Simulation summary

FeSnPb2O6 (space group R-3), R-3 order with 0% unlike pairs / HSEsol / net spin moment: 0.40 μB/atom
tetragonal Ta$_8$V (space group I4/mmm) / PBEsol / crystal density: 16.08 g cm⁻³ / mean NN distance: 2.782 Å / cell length a: 9.755 Å / c-axis lattice parameter: 3.253 Å / mean first-shell distance at the Ta site: 2.936 Å
monoclinic TiTa$_2$Mo$_4$ (space group C2/m) / PET-OMAD-S (machine-learned potential) / ΔE$_f$: -0.09 eV per atom
monoclinic Mg$_4$HgPbSe$_4$Te$_2$ (space group Cm), under biaxial strain of +1.5% in the (010) plane / CHGNet 0.3.0 (machine-learned potential) / cell volume per atom: 31.4 Å3/atom
PtCoO$_2$ delafossite, -1% strain applied along the [1-100] axis / r2SCAN / mean lateral strain ε$_{lat}$: 0.268 %
hexagonal UAgSi (space group P6$_3$/mmc) / r2SCAN (remark: doubtful) / ΔE$_f$: -0.09 eV per atom
orthorhombic PdSn$_3$ (space group Cmce), under biaxial strain of +1% in the (001) plane / SevenNet-0 (machine-learned potential) / strain energy E$_s$: 0.647 meV per atom / average in-plane stress (tensile positive): 0.449 GPa
monoclinic C$_6$NH$_6$Br$_3$ (space group P2$_1$/m), under biaxial strain of -1% in the (001) plane / r²SCAN+D3(BJ) / cell length a: 8.208 Å / b-axis lattice constant: 6.431 Å / c-axis lattice parameter: 8.542 Å / crystal density: 2.547 g cm⁻³ / mean NN distance: 1.299 Å / shortest H–X distance (X in the first shell): 1.036 Å
rutile (titanium(IV) oxide) / HSE06 / calculated lowest direct band-gap energy E$_{dir}$: 3.420 eV / energy per atom referenced to the Pbcn structure: 1.64 meV per atom; vs lab value: smallest direct gap = 3.2 eV (rutile)
orthorhombic Ca$_2$Ga$_2$O$_5$ (space group Ima2), +2% (001) biaxial strain, out-of-plane dimension fixed / PBEsol (remark: doubtful) / directionally averaged hole effective mass (harmonic mean): 1.069 m_0
tetragonal SrLi$_4$Ge$_3$ (space group P4/mmm) / MS-PBEl / calculated E$_g$: 0.00 eV
orthorhombic ScInGa$_2$O$_6$ (space group Imm2) / r2SCAN / calculated lowest direct band-gap energy E$_{dir}$: 3.087 eV